{"compound": "tetragonal Al2NbZr2", "space_group": "P4/mbm", "method": "r2SCAN", "Zr 4d orbital occupancy per atom": 3.1, "occupied Zr 4d band center relative to the Fermi level [eV]": -1.39, "Nb 4d orbital occupancy per atom": 4.1, "occupied Nb 4d band center relative to the Fermi level [eV]": -1.24, "Al 3p orbital occupancy per atom": 2.3, "occupied Al 3p band center relative to the Fermi level [eV]": -1.94}
{"compound": "orthorhombic In4AuCa", "space_group": "Cmcm", "method": "r2SCAN", "Au 5d orbital occupancy per atom": 9.6, "occupied Au 5d band center relative to the Fermi level [eV]": -5.48, "In 5s orbital occupancy per atom": 1.2, "occupied In 5s band center relative to the Fermi level [eV]": -5.57, "In 5p orbital occupancy per atom": 2.2, "occupied In 5p band center relative to the Fermi level [eV]": -3.31}